Simulation summary

Formula	Space group	Case	Method	Remark	Result
initially bare Cu(100), after adsorbing 11.8 Br per nm²	-	removal of one surface atom as CuBr2(g), 1.01 nm² cell	RPBE//r2SCAN+rVV10	not checked against measurements; a rebuilt layer, which a real surface needn't reach; an upper bound	lowest removal energy found among the sites, with any ligands supplied by the surface 0.81 eV
monoclinic ZrO2	P2_1/c	interstitial potassium atom, under the most favourable growth conditions for the dopant, Δμ_K = -0.01 eV relative to the elemental phase	r2SCAN with HSE06 band edges	a lower state may be missing; the defect may not keep this charge in a larger cell; not checked against measurements	formation energy (charge -1, Fermi level at VBM) 11.45 eV
GaN(0001), with three Cl for every four top Ga atoms	-	etch step *GaCl2 + *N + HF(g) + HF(g) → *GaCl2-F + *N-H + HF(g) (HF splitting its H-F bond over GaCl2 and N, with a second HF as the proton's relay), surface area of 1.05 nm² per cell	ωB97M-V//r2SCAN+rVV10	not checked against measurements; a higher saddle may lie on the way; other bonds change too; the polar slab has an unscreened field; the saddle covers only a later part of the step	activation energy from the adsorbed state 1.89 eV; ETS relative to the separated reactants 0.92 eV; overall activation energy with desorption included, taken as the largest climb from any state to a later one 1.89 eV
the reaction 2 Al(CH3)3(g) + 5 MoO2Br2(g) → Mo(s) + 4 MoOBr2(g) + 2 AlBr(g) + 6 CO(g) + 9 H2(g)	-	-	r2SCAN+rVV10//rev-vdW-DF2	this method missed its lab check, putting depositions too far uphill	electronic reaction energy ΔEr 21.04 eV; ΔG_rxn (200 °C, each gas at 1 bar) 10.15 eV; ΔG_rxn (300 °C, each gas at 1 bar) 8.27 eV; ΔG_rxn (400 °C, each gas at 1 bar) 6.38 eV
Ti2AlN	P63/mmc	H trapped at a vacancy of Ti	RPBE on rescaled r2SCAN geometries	not checked against measurements	log₁₀ cv for 50% H trapping at 100 °C (cv in vacancies per host atom) -5.5; log₁₀ cv for 50% H trapping at 400 °C (cv in vacancies per host atom) -3.2; log₁₀ cv for 50% H trapping at 800 °C (cv in vacancies per host atom) -2.1
zinc-blende BAs	-	phosphorus at the boron position, uncharged	PBEsol (partly with r2SCAN force constants) + T-matrix and Boltzmann transport	the same calculation in r2SCAN missed its lab check; rough, as it's largely extrapolated to long waves; rough, as its electronic state depends on the k-points; the force constants are rough	lattice part of the thermal conductivity at room temperature with 1 × 10²¹ defects per cm³ 25.2 W/m·K
bare Au(111)	-	ordered monolayer of the thiol C12H10S (R-SH → RS* + ½ H2, R = biphenyl-4-yl)	r2SCAN+rVV10 on rev-vdW-DF2 geometries	this kind of calculation missed its lab check; without the metal adatoms that real thiolates bind; without the herringbone reconstruction	packing density with the lowest energy per molecule among 3.43, 3.92 and 4.58 3.43 molecules/nm²
polar orthorhombic Hf0.5Zr0.5O2 (space group 29) with cation-site Al at 6.25% and compensating O vacancies on 1.56% of the O sublattice	-	ε = -1% (biaxial), (111) film, Hf15Zr15Al2O63 SQS supercell, uniform P reversal along the tetragonal-mediated path	r2SCAN+rVV10	not checked against measurements; the tetragonal structure is distorted	ΔEsw (switching barrier) 42.1 meV per formula unit; energy difference between the reversed and initial states at fixed dopant positions 36.4 meV per formula unit; Ps = ΔP/2 along the c axis 43.2 μC/cm²; out-of-plane Ps 25.6 μC/cm²
sphalerite-type GaN with Zn and Si occupying 8.33% and 8.33% of the cation sublattice, respectively	-	stress-free, Ga40Zn4Si4N48 SQS supercell, one configuration	r2SCAN+rVV10	not checked against measurements	lattice parameter a 4.468 Å
amorphous Al2O3 on amorphous InGa3Zn2O8	-	model's 4 O atoms bonded to two In, one Ga and one Zn in the amorphous InGa3Zn2O8 in a stack	PBEsol on HSE06 geometries	atoms' shifts narrowly missed their lab check; one small model of the interface	mean initial-state O 1s core-level shift (CLS), referenced to the average BE inside the a-InGa3Zn2O8 0.03 eV; minimum initial-state O 1s core-level shift relative to the mean line inside the amorphous InGa3Zn2O8 -0.60 eV; maximum initial-state O 1s binding energy minus the corresponding average inside the amorphous InGa3Zn2O8 0.24 eV
O in place of one Si atom in the top plane of the Si-terminated tetragonal MoSi2(112) surface	-	O relaxes off the site	RPBE on rescaled rev-vdW-DF2 geometries	the same calculation in rev-vdW-DF2 missed its lab check on pure metals	O_Si defect formation energy with chemical potentials from gas-phase H2O minus H2 for O and the elemental solid for Si 0.32 eV; impurity segregation energy, E(this site) − E(same site type 4.4 Å deep) -3.55 eV
Rh (2 1 1) surface	Fm-3m	-	RPBE//rev-vdW-DF2	not checked against measurements	γ_surf 2.1 J m⁻²
Ti(NMe2)4 adsorbed on bare Ir(111)	-	associative (non-dissociative) adsorption at 0.98 nm⁻²	r2SCAN+rVV10	-	deformation energy of the surface 0.88 eV; E_def(adsorbate) 1.80 eV; adsorbate-surface interaction energy E_int at the adsorbed geometry -6.28 eV; non-local van der Waals contribution to the adsorption energy -1.54 eV
InGaZnO4 with an amorphous structure	-	O atom (neighbours Zn at 1.97 Å (which has 4 O), Zn at 1.98 Å (5 O), Zn at 1.98 Å (4 O), Zn at 2.02 Å (4 O); 3.22 Å from the defect) at an O vacancy holding one H (charge 0; as H on metal; the missing O was bonded to 2 Ga and 1 Zn; nearest metals Ga at 1.9 Å, Zn at 2.5 Å, Ga at 2.9 Å, Ga at 3.0 Å and In at 3.6 Å)	LAK on r2SCAN geometries	a learned potential made the glass; this form is never the stable one in HSE06	local s spin magnetization inside the PAW sphere 0.006 electrons; p-projected spin density integrated over the atomic PAW sphere 0.057 electrons
amorphous indium gallium zinc oxide with an atomic ratio of In:Ga:Zn = 1:1:2	-	O atom (bonded to 1 Ga and 3 Zn; 3.87 Å from the defect) at interstitial H (charge +1; as a hydroxyl; nearest metals Ga at 2.4 Å, Zn at 2.5 Å, Zn at 2.6 Å, Zn at 2.8 Å and Ga at 2.9 Å)	LAK on r2SCAN geometries	such values missed their lab check; a learned potential made the glass	¹⁷O quadrupole coupling C_Q (eQV_zz/h) -2.96 MHz
zinc-blende GaAs	-	hafnium at the gallium position, q = +1, defect density 1×10²⁰ cm⁻³, without phonon-carrier scattering	HSE06 (partly with r2SCAN force constants) + T-matrix and Boltzmann transport	the same calculation in r2SCAN missed its lab check on dopants that give free carriers; the defect's scattering is probably a little low; from a small supercell, whose images affect the defect strongly	mean phonon relaxation rate due to defect scattering at 0.5 THz 0.091 ns⁻¹; mean phonon relaxation rate due to defect scattering at 1 THz 2.2 ns⁻¹; mean phonon relaxation rate due to defect scattering at 1.5 THz 43 ns⁻¹; mean phonon relaxation rate due to defect scattering at 2 THz 110 ns⁻¹; mean phonon relaxation rate due to defect scattering at 3 THz 49 ns⁻¹; mean phonon relaxation rate due to defect scattering at 4 THz 11 ns⁻¹
surface reaction SiCl3N(C(CH3)(NCH3))(CH3)(ads) → SiCl2N(C(CH3)(NCH3))(CH3)(ads) + Cl(ads) on NiSi(111) (Ni/Si termination)	-	-	harmonic transition-state theory on RPBE//rev-vdW-DF2	a lower, chelated state may have been missed; the reactant is unbound in this method, so this means little	log10 kf(200 °C) in s⁻¹ 6.0; log10 kf(300 °C) in s⁻¹ 7.3; log10 kf(400 °C) in s⁻¹ 8.2
wurtzite-type Al0.75Sc0.25N containing O at 6.25% of anion sites and charge-balancing cation vacancies at 2.08% of cation sites	-	zero stress, one Al35Sc12N45O3 SQS supercell, best unconstrained minimum-energy path found for switching 48 f.u.	LDA	not checked against measurements	ΔEsw (switching barrier) 69.5 meV per formula unit
shorted capacitor of wurtzite Al0.67Sc0.33N (0001) on Ti-ended TiN(111) and under Ru(0001)	-	8 cation planes thick, ordered alloy with zigzag chains of the rarer cation, rock-salt TiN and hcp Ru strained to fit the film, abrupt single-domain model, polarized toward the top interface	RPBE on r2SCAN+rVV10 geometries	not checked against measurements; the bottom electrode is strained by up to 5.6%	electric field across the film thickness (negative when opposing the polarisation) 5.0 MV/cm
polar o-phase (Pca21) HfO2 (110) film with 3 layers of metal ions and vacuum on both sides	-	polar axis along c, clean surfaces	one-shot HSE06 on r2SCAN+rVV10 orbitals and geometries	not checked against measurements; it may have no barrier to the lower form; only metastable	γ_surf (mean of both faces) 1.9 J m⁻²; energy with respect to the bulk monoclinic (P21/c) phase 1501.4 meV per cation
oxygen vacancy near the a-SiO2/a-InGaZnO4 interface	-	site in the amorphous SiO2 film, 5.6 Å off interface 2, CN = 2 (Si)	TASK	one site in one model; one charge is only metastable; the same calculation in HSE06 missed its lab check	E(+1/0) − EV, with EV of amorphous InGaZnO4 -0.02 eV
gas-phase reaction P(OEt)3 → PH(OEt)2 + MeCHO	-	-	ωB97M(2)//PBE0-D3(BJ)	not checked against measurements	enthalpy of reaction at 298 K 135.2 kJ/mol
step c-[C(CH2CH3)(SiCl2)CHCHCHCH](ad) → c-[C(CH2CH3)(SiCl)CHCHCHCH](ad) + Cl(ad) on the Si-terminated (011) facet of IrSi (b < a < c)	-	-	rev-vdW-DF2	-	breaking Si-Cl bond distance at the TS 2.89 Å; magnitude of the imaginary vibrational wavenumber at the saddle point, slab kept rigid 53 cm-1; net QTAIM charge on the adsorbate in the transition state -1.15 e; ΔZPE‡ (forward) -0.03 eV
(0001)-oriented β-Si3N4 covered by OH and NH species at respective areal densities of 6.0 and 6.0 per nm²	-	etch step (*N)2(*NH)Si(OH) + HCl(g) → (*N)2(*NH)SiCl + H2O(g) (HCl replacing OH), simulation cell of 1.50 nm²	r2SCAN+rVV10	the surface is metastable, as it has a lower form; so low a frequency is only rough	ν_imag(TS) (lower bound) 179 cm-1
YNiGa4	Cmcm	relaxed using the r2SCAN functional, a the shortest axis and b the longest	PBEsol + Boltzmann transport with a constant mean free path	not checked against measurements	[ρ(B) − ρ(0)]/ρ(0) (orbital, B ⊥ J, mean of three axes, Bλ = 100 T nm) 2.7 %; [ρ(B) − ρ(0)]/ρ(0) (orbital, B ⊥ J, mean of three axes, Bλ = 1000 T nm) 54 %; longitudinal orbital magnetoresistance Δρ/ρ at Bℓ = 100 T nm, averaged over three axes 1.4 %; longitudinal orbital magnetoresistance Δρ/ρ at Bℓ = 1000 T nm, averaged over three axes 21 %
pristine C54 TiSi2(001)	-	surface Ti atom (bonded to H and 8 Si, and to C and In of the adsorbate; level with the adsorbate-free surface's top heavy atom) beside reacted InMe3 (split into C2H6In (on Si and Ti) and CH3 (on Si)), coverage 0.64 × 10¹⁴ cm⁻²	r2SCAN ΔSCF on r2SCAN+rVV10 geometries	its lab check passed, but had no case like this; the thin slab distorts; the surface is metastable, as it has a lower form; other products may be lower	Ti 2p3/2 core-level shift with respect to the substrate line 0.68 eV; initial-state contribution to the substrate-referenced titanium 2p3/2 binding-energy shift 1.07 eV; final-state term of ΔEB(Ti 2p3/2) relative to the substrate peak -0.39 eV
gas-phase reaction ZnMe2 + NH3 → ZnMe(NH2) + CH4	-	-	r2SCAN-D4//PBE0-D3(BJ)	not checked against measurements; the barrier from the reactants' complex may be much higher	single-step enthalpy barrier at 298 K from separated reactants 97.7 kJ/mol
isolated Ru adatom on Ag(111) at an A step (square microfacet)	-	-	transition-state theory on RPBE with r2SCAN+rVV10's prefactor	the same calculation in r2SCAN+rVV10 missed its lab check on barriers; the adatom is metastable, as it's lower once it enters or rearranges the surface; only a scale, as the barrier is under 3 kT	adatom jump rate per path on the terrace at 25 °C 8.6e+10 s⁻¹; adatom jump rate per path on the terrace at 100 °C 1.4e+11 s⁻¹; adatom jump rate per path on the terrace at 250 °C 2.5e+11 s⁻¹; adatom jump rate per path on the terrace at 400 °C 3.4e+11 s⁻¹
the aqueous cleavage of the Si-N bond of Si(OH)3-N(SiH3)2 (a cluster model of silicon nitride) by water (helped by F⁻)	-	3 further explicit waters, etchant at 1 mol/L, direct path with no adduct	r2SCAN-D4/SMD//B3LYP-D4	this method missed its lab check	Gibbs free energy of association of the separated reactants into the reactant complex at 25 °C -4.5 kJ/mol; relative free energy of the TS (Si-O formation, Si-N cleavage and H transfer, separated reactants = 0, 25 °C) 84.8 kJ/mol; product-complex free energy at 25 °C, referenced to the free reactants -33.4 kJ/mol
the sublimation 1/4 Ta4Cl16F4(s) → TaCl4F(g)	-	molecular crystal, space group I-4, 1 formula unit per primitive cell	r2SCAN+rVV10//rev-vdW-DF2	the same calculation in rev-vdW-DF2 missed its lab check on differences between like compounds	E_sub (no ZPE or thermal corrections) 102.9 kJ/mol; enthalpy change on sublimation at 298 K 98.3 kJ/mol
a free-standing (001) film of 6 cation layers cut from θ (C2/m) Al2O3	-	indexed on a 11.8 × 2.9 × 5.6 Å cell, at +2% biaxial strain, bare	LDA on r2SCAN+rVV10 geometries	not checked against measurements	γ_surf (mean of both faces, relative to the equally strained crystal) 2.1 J m⁻²; energy relative to the bulk α (corundum, R-3c) phase without strain 540.1 meV per cation; energy of the equally strained crystal that it was cut from relative to the bulk α (corundum, R-3c) phase without strain 158.3 meV per cation; magnitude of the vacuum-level step across the film 0.00 eV
ligand substitution reaction [Al(H2O)6]³⁺ + NH2OH → [Al(NH2OH)(H2O)5]³⁺ + H2O in water	-	ligand, in any protonation state: hydroxylamine	ωB97M-V/SMD//B3LYP-D4 with 12 explicit outer waters	this method missed its lab check; the method's mean absolute error on like measurements is 1.8 log units	log10 of the stability constant at 25 °C 4.3; standard reaction free energy ΔG° at 25 °C -24.7 kJ/mol